First-principles data

Compound; Symmetry; System; Method; Remark; Defect formation energy [eV]
Sc4Ga3Si; Pmm2; neutral Si vacancy, 32-atom cell, from the pure elements; PET-OMat-S (machine-learned potential); -; 2.55
Ti6Bi2As; P31m, #157; neutral As_Bi center, 27 atoms per supercell, pure elements as reference; WC; doubtful: it includes the strain energy of another functional's geometry; -1.58
CaIrPtSi2; P4/nmm, #129; neutral Va_Ca center, 30 atoms per supercell, pure elements as reference; DFT-r2SCAN; -; 3.70
HgZn2SSe2; Pm, #6; neutral Va_Zn center (site 1 of 4), 24 atoms per supercell, pure elements as reference; DFT-HSE06; doubtful: it includes the strain energy of another functional's geometry; 4.23
CuInAl4O8; F-43m; neutral F interstitial, 28-atom cell, from the pure elements; r2SCAN+D4; -; -0.86
Y3ZrO; Pm-3m; neutral Zr vacancy, 40-atom cell, from the pure elements; DFT-PBEsol; -; 0.94
Mg2Cd3HgS6; Cm, #8; neutral Hg_Mg center (site 2 of 2), 36 atoms per supercell, pure elements as reference; DFT-HSE06; -; 2.66
K2YSbTe4; P2/m, #10; neutral Va_Y center, 32 atoms per supercell, pure elements as reference; r2SCAN+rVV10; -; 7.46
Mg2SnSiN4; P2_1, #4; neutral Va_Mg center (site 2 of 2), 32 atoms per supercell, pure elements as reference; DFT-r2SCAN; -; 6.76
Ca2Cu3Zn; Fmmm, #69; neutral Zn_Cu center (site 1 of 2), 36 atoms per supercell, pure elements as reference; DFT-r2SCAN; -; -0.31
Ti2TaSb; P4_2/mmc, #131; neutral Sb_Ta center, 32 atoms per supercell, pure elements as reference; DFT-HSE06; doubtful: it includes the strain energy of another functional's geometry; -0.30
Cd4ZnTe5; Cm, #8; neutral Va_Cd center (site 4 of 4), 30 atoms per supercell, pure elements as reference; PET-OMAD-S (machine-learned potential); -; 2.22
Hf2Sn3S10; P-3m1; neutral S vacancy (site 4 of 5), 45-atom cell, from the pure elements; rev-vdW-DF2; doubtful: it includes the strain energy of another functional's geometry; 1.45
La2TiIr3Si4; P-4m2, #115; neutral Va_Ir center (5-fold site), 30 atoms per supercell, pure elements as reference; rev-vdW-DF2; doubtful: it includes the strain energy of another functional's geometry; 2.18
TiNbCo4Al2; P-4m2; neutral Al-on-Ti antisite, 32-atom cell, from the pure elements; DFT-PBEsol; -; -0.17
AlBP2; Pmn21; neutral Al vacancy, 32-atom cell, from the pure elements; DFT-HSE06; doubtful: it includes the strain energy of another functional's geometry; 3.26
PtZn7; Fm-3m, #225; neutral C_i center, 32-atom host supercell, Zn-rich regime; MACE-MPA-0 (machine-learned potential); -; 2.80
TaMoS4; R3m; neutral H interstitial, 24-atom cell, from the pure elements; HSE06+D3(BJ); doubtful: it includes the strain energy of another functional's geometry; -0.66
Hf3TiPd2; P4mm, #99; neutral Va_Pd center (13-fold site), 24 atoms per supercell, pure elements as reference; r2SCAN+SOC; doubtful: it includes the strain energy of another functional's geometry; 2.61
Pt2NiCu2Al7; Cm, #8; neutral Va_Cu center (next to 5 Al and 3 Ni), 36 atoms per supercell, pure elements as reference; DFT-r2SCAN; doubtful; 0.69
La2Ir4ZnGe3; P-4m2, #115; neutral Va_Ir center (site 1 of 3), 30 atoms per supercell, pure elements as reference; DFT-r2SCAN; -; 1.59
HfZrCN; P4mm, #99; neutral Va_N center (next to 2 Hf and 4 Zr), 48 atoms per supercell, pure elements as reference; DFT-r2SCAN; -; 3.72
Ti2NbRu6Al3; C2/m, #12; neutral Va_Ru center (next to 4 Al, 1 Nb and 3 Ti), 24 atoms per supercell, pure elements as reference; DFT-r2SCAN; -; 2.59
Ag3VSe4; P-43m, #215; neutral Se_i center, 32 atoms per supercell, pure elements as reference; OFR2; doubtful: it includes the strain energy of another functional's geometry; 1.15